Calculated properties

isolated HCl molecule on unsupported graphene perforated by a one-ring, six-atom pore, dissociative chemisorption state / HSE06-D3(BJ) on r2SCAN+rVV10 geometries (remark: one such state, which may not be the lowest) / magnitude of the strongest oppositely oriented atomic moment, PAW-sphere integration: 0.55 μB / largest site-projected magnetic moment, absolute value within its PAW sphere: 0.56 μB
an In dangling bond (backed by two P and one O) with added H near the interface of Al2O3 on In-terminated InP(001), 0.3 Å into the InP from interface 2, the lower cation-terminated (001) face of InP against Al2O3 / HISS (remark: one site in one model; the defect moves or rebonds away from this site; a lower structure may be missing; not checked against measurements) / energy of reaction for passivation, with the atomic chemical potential fixed by H2 molecules and E_F at the centre of the InP band gap (negative if energy is released): 0.55 eV
otherwise clean InSb(110) surface, reaction PH3(g) + CH3* → PH2* + CH4(g) (exchange with a surface group; the molecule's H atom bonds to the surface group's C atom, and the rest of the molecule stays on the surface) at a surface In atom, next to an H-covered Sb atom, in-plane cell area 1.80 nm² / HSE06-D3(BJ)//r2SCAN+rVV10 (remark: not checked against measurements) / ΔE_ads before reaction (negative if bound): -0.83 eV / ΔE_rxn from the separated reactants to the separated products: -0.76 eV / energy of the adsorbed products relative to the separated reactants, before desorption: -1.04 eV / product desorption energy: 0.28 eV
gaseous AlMe3(NHMe2), name: (dimethylamine)trimethylaluminium / binary-encounter-Bethe (BEB) theory on G0W0 levels//ωB97X-D3(BJ) (remark: not checked against measurements) / incident electron energy at maximum ionization cross section: 69 eV